DFT results

We ran r2SCAN on Co8NiCu6 (P-3m1) (remark: the magnetic order is undecided) and found that its net magnetization is 1.02 μ_B/atom.